A Ga atom (bonded to 4 O; 3.09 Å from the defect) at interstitial H (charge -1; as H on metal; nearest metals Ga at 1.5 Å, Ga at 2.8 Å, Zn at 3.0 Å, Ga at 3.1 Å and Zn at 3.7 Å) in amorphous InGaZnO4 of low density (5.24 g/cm³) was studied in r²SCAN (remark: such values missed their lab check; a learned potential made the glass; usually not the lowest form at this charge), where its C_Q(⁷¹Ga) equals -13.9 MHz and its quadrupole asymmetry parameter η equals 0.83.